* RhAuS2 (space group P2/c, no. 13): DFT-PBEsol ΔEf -0.38 eV atom⁻¹
* γ-TaNO, +0.75% shear strain between [100] and [010]: DFT-r2SCAN (remark: doubtful) me* 1.19 m_0